{"formula": "manganese rhodium boride (Mn₂RhB₂)", "sg": "#65", "case": "sheared by +1.5% between the [010] and [001] axes", "xc": "vdW-DF-cx", "net magnetic moment [μB/atom]": 1.11}
{"formula": "PdNi2Al", "sg": "P4/mmm", "case": "at 7.5 GPa", "xc": "LDA (VWN)", "net magnetic moment [μB/atom]": 0.10}
{"formula": "Ti-Re-Au compound Ti₃ReAu₂", "sg": "#123", "xc": "HISS", "net magnetic moment [μB/atom]": 0.15}
{"formula": "W-Cu compound WCu₃", "sg": "#221", "xc": "HSE03", "net magnetic moment [μB/atom]": 0.51}
{"formula": "manganese telluride (MnTe₂)", "sg": "#164", "xc": "rVV10", "net magnetic moment [μB/atom]": 1.03}
{"formula": "Fe-Ni-Au compound Fe₂Ni₃Au", "sg": "#123", "xc": "PBEsol", "net magnetic moment [μB/atom]": 1.18}
{"formula": "cobalt platinum nickel nitride (CoPtNi₂N)", "sg": "#123", "xc": "LDA", "remark": "not the ground state", "net magnetic moment [μB/atom]": 0.00}
{"formula": "MnRhTe", "sg": "F-43m", "xc": "HSE06", "net magnetic moment [μB/atom]": 1.41}
{"formula": "dysprosium iron oxide (DyFe₂O₆)", "sg": "#162", "xc": "r²SCAN", "net magnetic moment [μB/atom]": 0.00}
{"formula": "CsAg2CeCl6", "sg": "R3", "xc": "PBE0", "net magnetic moment [μB/atom]": 0.10}
{"formula": "Cr-Ga compound Cr₃Ga", "sg": "#225", "xc": "AM05+SOC", "net magnetic moment [μB/atom]": 0.69}
{"formula": "Ba-Ni-Ag compound BaNi₃Ag₂", "sg": "#191", "case": "fixed BaPt₃Ag₂ cell", "xc": "HSE06", "net magnetic moment [μB/atom]": 0.32}